Calculated properties

We ran DFT (r2SCAN) on Ba$_{2}$SO in Pmma, #51 (ordered P2/m structure with 50% unlike-atom pairs) (remark: doubtful: a label or description may not fit the structure that was computed) and found that its relative energy vs. Pnnm ordering is -1.735 meV atom⁻¹.